At the SCAN level, BiSbO4 (Cmmm) shows a median optical transition energy E_med of 6.280 eV.
At the DFT-r2SCAN level, Cu2GeSSe2 (Cmc21) shows a median optical transition energy E_med of 2.831 eV.
At the DFT-r2SCAN level, Bi2LaAlO6 (R3) shows a median optical transition energy E_med of 6.450 eV.
At the DFT-r2SCAN level, rhombohedral CaSiF₆ (calcium hexafluorosilicate) (R-3, no. 148) (remark: doubtful: it relaxed to a cell whose proportions differ from the given one's by over 8%) shows a median optical transition energy E_med of 18.30 eV.
At the DFT-r2SCAN level, tetragonal Al1 Po2 Tl1 (I4/mcm, no. 140) (+1.5% biaxial strain in the (001) plane) shows a median optical transition energy E_med of 3.339 eV, a strain energy Es of 1.876 meV/atom and a half-trace of the in-plane stress tensor (compression negative) of 0.621 GPa.
According to DFT-PBEsol, tetragonal Al1 Ga4 P5 (I-4m2, no. 119) has a median optical transition energy E_med of 4.457 eV.
According to HSE06+BSE, cubic Kr (krypton) (Fm-3m, no. 225) (at 8 GPa) has a median optical transition energy E_med of 11.10 eV.
At the DFT-PBEsol level, Ca3WO6 (P21/c) (+2.4% uniaxial strain along [100]) shows a median optical transition energy E_med of 7.505 eV, a strain energy Es of 3.490 meV/atom and a σ_uniaxial (tensile > 0) of 3.865 GPa.
According to HSE06+BSE, BeAg2F4 (I-42m) has a median optical transition energy E_med of 8.248 eV.
According to DFT-r2SCAN, Na2SnH5F (I4mm) has a median optical transition energy E_med of 7.436 eV.
According to DFT (LDA), trigonal Ca1 S3 Sn2 (P-3m1, no. 164) (at 3 GPa) has a median optical transition energy E_med of 3.216 eV.
According to TASK, Pb3CdSe4 (Amm2) (at 3 GPa) has a median optical transition energy E_med of 3.905 eV.
According to mTASK, tetragonal CdGeP₂ (cadmium germanium phosphide) (P-4m2, no. 115) has a median optical transition energy E_med of 5.071 eV.
According to HSE06+BSE, Bi3O4At (P4/mmm) has a median optical transition energy E_med of 4.627 eV.
At the HSE06+BSE level, monoclinic Pb₂P₂O₇ (lead pyrophosphate) (C2/m, no. 12) shows a median optical transition energy E_med of 7.236 eV.
According to r2SCAN+D3(BJ), trigonal Al2 Mg1 O6 Sn1 (P-3m1, no. 164) has a median optical transition energy E_med of 10.77 eV.
According to rev-vdW-DF2, monoclinic AuF₃ (gold(III) fluoride) (C2/m, no. 12) (remark: doubtful: it relaxed to a cell whose proportions differ from the given one's by over 8%) has a median optical transition energy E_med of 5.579 eV.
At the MGGAC level, MgC2 (P42/mnm) (+1.6% biaxial strain in the (001) plane) shows a median optical transition energy E_med of 7.657 eV.
According to HSE06+BSE, tetragonal As1 Ba2 Cs2 P1 (P4mm, no. 99) has a median optical transition energy E_med of 3.508 eV.
At the DFT-r2SCAN level, orthorhombic Ag1 Cu1 Hf2 K2 S6 (Amm2, no. 38) shows a median optical transition energy E_med of 5.379 eV.
At the B3LYP level, tetragonal Ag1 Ba1 O4 P1 (P-42₁m, no. 113) shows a median optical transition energy E_med of 12.87 eV.
At the revM11 level, β-cesium tin bromide (on the lattice of CsPbBr3) shows a median optical transition energy E_med of 10.86 eV.
According to mBJ, cubic Cs1 N2 Sb1 (Fd-3m, no. 227) has a median optical transition energy E_med of 7.164 eV.
According to DFT-PBEsol, PbZrF6 (Cmme) has a median optical transition energy E_med of 8.690 eV.